[DFT (r2SCAN)] Cs3Rh6Pb2Bi4 [I4/mmm]: volume = 30 Å³ per atom